{"compound": "added Zn atom in a-Al3O3N", "system": "mean over cells' lowest sites", "method": "HSE06 on r2SCAN geometries", "remark": "not checked against measurements; a learned potential made the glass", "transition level (2+/0) above Ev [eV]": 3.07}
{"compound": "pristine α-Al2O3(0001)", "system": "surface O atom (bonded to 3 Al, and to Zr of the adsorbate; level with the adsorbate-free surface's top heavy atom; one of 3 alike) beside intact adsorbed Zr(NEtMe)4, coverage 0.73 per nm²", "method": "PBEsol ΔSCF on r2SCAN+rVV10 geometries", "remark": "its lab check passed, but had no case like this", "O 1s core-level binding energy (CLBE, from the surface's pre-adsorption vacuum level, aligned to one measured peak) [eV]": 535.78, "XPS chemical shift of O 1s from the substrate component [eV]": 0.31}
{"compound": "Si3N4", "system": "recoiling N atom, β-Si3N4 structure, off the threefold axes, bonded to 3 Si, 182-atom cell at 0 K, kicked about 3° off the line of one of its bonds, away from that neighbour, 54° from pointing at a bonded neighbour, 93° from the c axis, on a line that passes 0.2 Å from the N atom 4.2 Å ahead, one trajectory after a recoil of 20.6 eV", "method": "r2SCAN molecular dynamics", "final number of nitrogen vacancies (V_N)": 1, "final number of silicon vacancies (V_Si)": 0.00, "residual misplaced atom count (interstitial, shifted or anti-site)": 1, "number of atoms that replaced another atom of the same element": 1, "final PKA distance d_final from its starting site [angstrom]": 3.9}
{"compound": "H3O⁺-assisted cleavage of the Ge–Si bond by HF in water for the GeH2(SiH3)-SiH3 cluster model of SiGe", "system": "3 further explicit waters, etchant at 1 mol/L, its parts already together, direct path with no adduct", "method": "LC-ωPBE-D3(BJ)/SMD//B3LYP-D4", "remark": "this method missed its lab check; ωB97M-V's barriers for Ge and SiGe are far above those from measured etch rates", "maximum Gibbs energy rise from the reactants or any minimum to a later transition state at 25 °C [kJ mol⁻¹]": 259.7, "log10 k (Eyring, per bond, k in s⁻¹, 25 °C, 1 M preassociated etchant)": -32.7}
{"compound": "the gas-phase dissociative electron attachment e⁻ + SiCl(OMe)3 → SiCl(OMe)2⁻ + OCH3", "method": "ωB97M-V//ωB97X-D3(BJ)", "remark": "not checked against measurements", "thermodynamic threshold (T = 0 K) [eV]": 3.09}
{"compound": "the aqueous equilibrium [Co(NH3)3(H2O)3]²⁺ ⇌ [Co(NH3)3(OH)]⁺ + 2 H2O + H⁺", "method": "ωB97M-V/SMD//B3LYP-D4 with 12 explicit outer waters", "remark": "this method missed its lab check; the method's mean absolute error on like measurements is 1.6 log units", "acid ionization constant (pK_a) at 25 °C": 12.7, "standard-state reaction Gibbs free energy (25 °C) [kJ mol⁻¹]": 72.5}
{"compound": "an O vacancy holding one H in amorphous In-Ga-Zn oxide (In:Ga:Zn = 1:4:1)", "system": "charge 0, with H bonded to Ga at 1.66 Å, Ga at 1.84 Å, and 2.69 Å from the nearest O", "method": "r2SCAN meta-GGA", "remark": "a learned potential made the glass", "Bader atomic charge of H [e]": -0.46}
{"compound": "(111)-oriented CoSi2 with a bare surface ending in the atomic planes Si, Co, Si", "system": "C atom (in C4H10AlO; bonded to H, O and 2 C) of reacted AlMe2(OiPr) (split into C4H10AlO (on Co and Si) and CH3 (on Si)), coverage 0.91 per nm²", "method": "RPBE ΔSCF on r2SCAN+rVV10 geometries", "remark": "not checked against measurements; other products may be lower", "core-level C 1s binding-energy shift (relative to C bonded to H, O and 2 C in gaseous AlMe2(OiPr), after adding the adsorbate-free surface's work function) [eV]": -0.31}
{"compound": "TiSi2", "space_group": "No. 70", "system": "hydrogen interstitial, another low site, H next to 2 Si and 2 Ti, 1.50 Å from the nearest ideal Si site", "method": "r2SCAN meta-GGA", "shortest H-Si interatomic distance [angstrom]": 1.73, "shortest H-Ti interatomic distance [angstrom]": 1.82}
{"compound": "ilmenite-structured CaTiO3", "system": "stress-free, space group R-3", "method": "r2SCAN+rVV10", "remark": "not checked against measurements; the ilmenite-type cell's phonons weren't tested", "average length of the bonds to calcium [angstrom]": 2.327, "Ca effective coordination number": 5.8, "average length of the bonds to titanium [angstrom]": 1.947, "Ti effective coordination number": 5.4}
{"compound": "the reaction NH3* + O* → NH2* + OH* on Ir(111)", "method": "optB88-vdW//rev-vdW-DF2", "remark": "the same calculation in rev-vdW-DF2 missed its lab check", "reaction barrier referenced to the separately adsorbed reactants [eV]": 1.02}
{"compound": "gaseous CuF(OH)⁺", "system": "triplet, cation of: fluoro(hydroxo)copper", "method": "ωB97X-D3(BJ)", "remark": "a ground state's spin is unsure", "zero point energy (ZPE) [eV]": 0.351}
{"compound": "the gas-phase reaction Zr(NHtBu)(OMe)3 → Zr(NH2)(OMe)3 + Me2C=CH2", "method": "transition-state theory on ωB97M-V//PBE0-D3(BJ)", "remark": "not checked against measurements", "log10 of the high-pressure-limit rate constant in s⁻¹ at 200 °C": -18.6, "log10 of the high-pressure-limit rate constant in s⁻¹ at 300 °C": -12.9, "log10 of the high-pressure-limit rate constant in s⁻¹ at 400 °C": -8.9}
{"compound": "gallium zinc oxide (amorphous, 1 Ga per 5 Zn)", "system": "O atom (bonded to 1 Ga and 2 Zn; 2.16 Å from the defect) at interstitial H (charge +1; as a hydroxyl; nearest metals Zn at 2.4 Å, Zn at 2.5 Å, Zn at 2.5 Å, Zn at 2.6 Å and Zn at 2.6 Å)", "method": "HSE06 on r2SCAN geometries", "remark": "such values missed their lab check; a learned potential made the glass", "NQCC C_Q for ¹⁷O [MHz]": 5.42}
{"compound": "gas-phase reaction HfI4 + cyclo[NHSiH2NHSiH2] → Hf(cyclo[NSiH2NHSiH2])I3 + HI", "system": "second reactant: a molecular model of a silazane ring of two Si; surface modeled: silicon nitride", "method": "transition-state theory with Eckart tunneling on PW6B95-D3(BJ)//ωB97X-D3(BJ)", "remark": "not checked against measurements; a structure keeps a stray imaginary mode", "log10 of the high-pressure-limit rate constant (cm³ molecule⁻¹ s⁻¹) at 100 °C": -20.1, "log10 of the high-pressure-limit rate constant (cm³ molecule⁻¹ s⁻¹) at 200 °C": -18.9, "log10 of the high-pressure-limit rate constant (cm³ molecule⁻¹ s⁻¹) at 300 °C": -18.2, "log10 of the high-pressure-limit rate constant (cm³ molecule⁻¹ s⁻¹) at 400 °C": -17.6}
{"compound": "substrate-free HfO2 film 6 cation layers thick, cut parallel to the (101) plane of the tetragonal P42/nmc crystal", "system": "indexed on a 3.6 × 3.6 × 5.2 Å cell, bare, doped with 2 Nd for Hf and 1 O vacancy per 45 Å² cell, dopants in the second cation layer", "method": "one-shot HSE06 on r2SCAN+rVV10 orbitals and geometries", "remark": "not checked against measurements; the doped film is only metastable; the k-mesh can miss a band edge; 4f levels left out", "ionization energy of the surface near the dopants [eV]": 6.55, "E_vac − E_VBM at the far surface [eV]": 7.90, "χ (dopant-side surface) [eV]": 1.74, "electron affinity of the far surface [eV]": 3.09, "theoretical band gap (counting any surface states) [eV]": 4.82}
{"compound": "amorphous SiO2 surface at a coverage of 4.1 OH per nm²", "system": "Cl atom (bonded to Al; accepting an H bond from O; one of 3 alike) of intact adsorbed AlCl3, coverage 0.69 per nm²", "method": "HSE06 ΔSCF on r2SCAN+rVV10 geometries", "remark": "not checked against measurements; one small patch, and a learned potential made the glass; the surface is metastable, as it has a lower form", "Cl 2p3/2 core-level shift with respect to Al-bound Cl in gaseous AlCl3 [eV]": -1.32}
{"compound": "2H-WS2", "space_group": "No. 194", "system": "sulfur-site hydrogen", "method": "DD-RSH-CAM", "remark": "this method missed its lab check", "donor level (+/0) above Ev [eV]": 0.29, "donor level (+/0) below Ec [eV]": 1.33, "acceptor level (0/−) above Ev [eV]": 0.98, "acceptor level (0/−) below Ec [eV]": 0.64}
{"compound": "substitutional yttrium on the hafnium site in a monoclinic HfO2(010) capacitor with two Mo(110) electrodes and 5.6 extra oxygen atoms per square nanometer", "system": "3.0 Å from the electrode's outer plane at interface 1, in the monoclinic HfO2, at a site bonded to 7 O, 9.4×10¹³ per cm²", "method": "DFT (PBEsol)", "remark": "one site in one model; includes another atom's leaving its site; another form of the defect shifts it differently; only its sign was checked against measurements", "change in n-type Schottky barrier height, ΔSBH_n (positive with rising EWF) [eV]": 0.04}
{"compound": "solid C4H11ClGe (SMILES [CH3][Ge]([CH3])([CH3])[CH2]Cl)", "system": "molecular crystal, space group Pna21, 4 formula units per primitive cell, hypothetical packing copied from the Si analogue", "method": "rev-vdW-DF2", "remark": "this method missed its lab check on differences between like compounds; melting and decomposition are ignored; this functional's sublimation energies depend on the pseudopotentials", "base-10 logarithm of the vapor pressure in Pa at -100 °C": -2.2, "base-10 logarithm of the vapor pressure in Pa at -50 °C": 1.6, "base-10 logarithm of the vapor pressure in Pa at 0 °C": 4.0, "base-10 logarithm of the vapor pressure in Pa at 25 °C": 4.9, "sublimation temperature T_sub at a vapour pressure of 1 mmHg [K]": 232}
{"compound": "reduced-density amorphous InGaZnO4 (ρ = 4.75 g cm⁻³)", "system": "7 O atoms (those within 4 Å of the defect) at interstitial H (charge -1; as H on metal; nearest metals Zn at 1.6 Å, Zn at 1.7 Å, Ga at 3.7 Å, In at 3.8 Å and Zn at 3.9 Å)", "method": "r2SCAN meta-GGA", "remark": "not checked against measurements; a learned potential made the glass; usually not the lowest form at this charge; includes a lasting rearrangement of the glass; without the cell's charged background, about 0.2 eV higher per unit of positive charge", "mean O 1s ΔBE (initial state, same atoms, defective minus defect-free) [eV]": -0.05}
{"compound": "peroxide O-O dimer (self-trapped holes, defect charge +2) in amorphous In-Zn-O (1:2 In:Zn)", "system": "charge +2, as a peroxide ion, with O bonded to In at 2.20 Å, In at 2.38 Å, and O bonded to Zn at 1.98 Å, Zn at 1.98 Å, In at 2.36 Å", "method": "r2SCAN meta-GGA", "remark": "a learned potential made the glass; the holes would rather be in the valence band", "d(O–O) [angstrom]": 1.503, "harmonic wavenumber of the highest localised defect vibration (host immobilised) [cm⁻¹]": 831, "Bader charge averaged over those O atoms [e]": -0.71}
{"compound": "Cu2O(100) with 5.6 bridging OH per nm² (a model of copper's native oxide)", "system": "reaction [C4H9O3P]H* + Hf(NMe2)4 → [C4H9O3P]Hf(NMe2)3* + HNMe2 (Hf(NMe2)4 = tetrakis(dimethylamido)hafnium) at a full inhibitor layer of butylphosphonic acid (bound by BuPO3H2 + OH* → PC4H10O3* + H2O; 5.6 per nm²), 1.43 nm² cell, gas at 10 Pa", "method": "transition-state theory on rev-vdW-DF2//r2SCAN+rVV10", "remark": "not checked against measurements; from a constrained structure, not a true saddle; the final products' energy is unknown; with estimated vibrations", "log10 of net reaction events per site per second at 150 °C, disregarding competing reactions": -68.3, "log10 of net reaction events per site per second at 250 °C, disregarding competing reactions": -56.3, "log10 of net reaction events per site per second at 350 °C, disregarding competing reactions": -48.1}
{"compound": "CoCp(CO)2 adsorbed on chlorinated monoclinic HfO2(-111), with 2.3 terminal Cl and 6.9 bridging Cl per nm²", "system": "coverage 0.76 per nm², intact", "method": "r2SCAN+rVV10", "Q_Bader(adsorbate), net [e]": 0.00, "adsorption-induced vacuum level shift [eV]": -0.40}
{"compound": "gallium zinc oxide (amorphous, 2 Ga per 1 Zn)", "system": "O atom (bonded to 2 Ga and 2 Zn; 3.07 Å from the defect) at interstitial H (charge -1; as H on metal; nearest metals Ga at 1.6 Å, Zn at 1.8 Å, Ga at 2.9 Å, Ga at 3.2 Å and Zn at 3.2 Å)", "method": "LAK on r2SCAN geometries", "remark": "such values missed their lab check; a learned potential made the glass; usually not the lowest form at this charge; includes a lasting rearrangement of the glass", "NQCC C_Q for ¹⁷O [MHz]": 3.02}
{"compound": "gaseous Mo(PhEt)", "system": "name: (ethylbenzene)molybdenum", "method": "binary-encounter-Bethe (BEB) theory on Hartree-Fock orbitals with an ωB97M-V threshold", "remark": "not checked against measurements; Hartree-Fock's electronic state may differ from DFT's", "Maxwellian electron-impact ionization rate coefficient at Te = 2 eV [m³/s]": 4.7e-15, "Maxwellian electron-impact ionization rate coefficient at Te = 3 eV [m³/s]": 1.9e-14, "Maxwellian electron-impact ionization rate coefficient at Te = 5 eV [m³/s]": 7e-14, "Maxwellian electron-impact ionization rate coefficient at Te = 10 eV [m³/s]": 2.5e-13}
{"compound": "unmodified TiN (100) surface", "system": "ordered monolayer of the carboxylic acid C11H5F17O2 (R-COOH → RCOO* + ½ H2, R = 1H,1H,2H,2H-perfluorodecyl)", "method": "BEEF-vdW on rev-vdW-DF2 geometries", "remark": "not checked against measurements; a small difference, which magnifies errors", "reaction energy ΔEr per molecule inserted into the monolayer (from 2.80 to 3.20 molecules/nm², negative if downhill) [eV]": -3.1, "reaction energy ΔEr per molecule inserted into the monolayer (from 3.20 to 3.74 molecules/nm², negative if downhill) [eV]": -2.2}
{"compound": "O-vacancy defect in a-In-Ga-Zn-O of metal composition In:Ga:Zn = 5:1:6 (atomic)", "system": "162-atom sample no. 3", "method": "HSE06 + transition-state theory with r2SCAN prefactors", "remark": "a learned potential made the glass; not checked against measurements; the highest saddle's energy is only estimated; corrected for the glass's own relaxation", "lg(D / cm² s⁻¹) at 100 °C for q = +2": -22.3, "lg(D / cm² s⁻¹) at 200 °C for q = +2": -18.2, "lg(D / cm² s⁻¹) at 300 °C for q = +2": -15.5, "lg(D / cm² s⁻¹) at 400 °C for q = +2": -13.6}
{"compound": "H2 on C-precovered Mo(321) (7.2 C/nm²)", "system": "1.11 nm² cell", "method": "RPBE//rev-vdW-DF2", "remark": "the same calculation in rev-vdW-DF2 missed its lab check on clean surfaces; the surface itself rearranges", "adsorption energy (negative values indicate binding) [eV]": -0.25}
{"compound": "a 3-atom Al cluster on bare Ge(100), with buckled dimers (p(2×2))", "system": "unreacted with the surface", "method": "r2SCAN+rVV10", "remark": "this method missed its lab check; may include a change of the surface itself", "energy of the heaped or upright form less the flat-lying form [eV]": 1.85}
{"compound": "Al–Cl bond cleavage in Al(CH3CH(CH2)CH3)2Cl* to give Al(CH3CH(CH2)CH3)2* and Cl* on the Al-terminated (100) surface of RuAl", "method": "harmonic transition-state theory on r2SCAN+rVV10//rev-vdW-DF2", "remark": "the same calculation in rev-vdW-DF2 missed its lab check on barriers", "log₁₀ of the forward rate constant kf (s⁻¹) at 200 °C": 6.7, "log₁₀ of the forward rate constant kf (s⁻¹) at 300 °C": 7.8, "log₁₀ of the forward rate constant kf (s⁻¹) at 400 °C": 8.6, "lg(k_rev/s⁻¹) at 300 °C, site-normalised, unit coverages": 12.2, "log10 of the reactive uptake coefficient per gas-surface collision at T = 300 °C": 0.0}
{"compound": "non-crystalline In–Ga–Zn oxide with [In]:[Ga]:[Zn] = 2:1:2", "system": "O atom (bonded to 3 In and 1 Zn; 3.81 Å from the defect) at an O vacancy (charge 0; the missing O was bonded to 3 In and 1 Ga; nearest metals Ga at 1.6 Å, In at 1.9 Å, In at 2.4 Å, In at 2.4 Å and Ga at 3.5 Å)", "method": "r2SCAN meta-GGA", "remark": "not checked against measurements; a learned potential made the glass; with the core hole its sign may differ", "initial-state O 1s core-level binding energy shift relative to the O average in the defect-free film [eV]": 0.13, "change in the atom's initial-state O 1s binding energy on introducing the defect [eV]": -0.02}